First-principles data

Compound & System & Functional & Remark & +4/+3 transition level above the VBM of bixbyite In2O3 [eV] & +3/+2 transition level above the VBM of bixbyite In2O3 [eV] \\
\hline
an O vacancy with added 2 H near the interface of amorphous Al2O3 on bixbyite In2O3(001) & 4.7 Å into the bixbyite In2O3 from interface 1 & r2SCAN & one site in one model; a metastable level in HSE06; the passivant doesn't stay bonded at the defect; the same calculation in HSE06 missed its lab check & 1.63 & 0.80 \\